Cr4C5 (chromium carbide) (I4/m) / r2SCAN / density of states within about 0.2 eV of the Fermi energy 0.797 states/eV per atom
ZrCuPdAu intermetallic (Pmmm) / PBEsol / volume per atom 16.1 Å³ per atom
LiNbIrGa intermetallic (F-43m) / SCAN / calculated lowest direct band-gap energy E_dir 1.396 eV
Sr5BaO2S4 (Cm) / SevenNet-0 (machine-learned potential) / bulk modulus 54 GPa